Simulation summary

[r2SCAN] ordered Mg0.4Zn0.6O (space group No. 139), +1% biaxial strain parallel to (001): a-axis lattice constant = 3.035 Å, c lattice constant = 21.02 Å, mass density = 5.568 g/cm3, average nearest-neighbour interatomic distance = 2.098 Å, d_min(Zn–first shell) = 2.097 Å, longest Zn bond length in the first coordination shell = 2.146 Å
[r2SCAN] NaAlPo2 (space group I4/mcm): a-axis lattice constant = 8.508 Å, c lattice constant = 7.041 Å, mass density = 6.099 g/cm3, average nearest-neighbour interatomic distance = 2.941 Å, mean interatomic distance between polonium and its 2 nearest neighbouring atoms = 2.748 Å
[r2SCAN] In3GaS4Te2 (space group Cm): a-axis lattice constant = 13.72 Å, lattice parameter b = 4.024 Å, c lattice constant = 11.91 Å, mass density = 4.457 g/cm3, average nearest-neighbour interatomic distance = 2.469 Å, β (conventional cell) = 115.3 °
[r²SCAN+rVV10] SrH2S2 (space group No. 164): a-axis lattice constant = 4.625 Å, c lattice constant = 5.829 Å, mass density = 2.365 g/cm3, average nearest-neighbour interatomic distance = 1.674 Å